Calculated properties

Compound; Case; Method; Remark; Eb/n relative to isolated adatoms (positive = attractive) [eV]; Dissociation energy for loss of one atom as an isolated adatom [eV]
3-atom Ni nanocluster on the (101) face of α-cristobalite SiO2 carrying 2.4 Me3SiO groups/nm² and 2.4 OH groups/nm²; putative global minimum, unreacted with the surface; DFT-PBEsol; "the same calculation in r2SCAN+rVV10 missed its lab check; may include a change of the surface itself; an atom lies within the surface; rests on an intact structure that is metastable against reacting with the surface"; 0.49; 1.78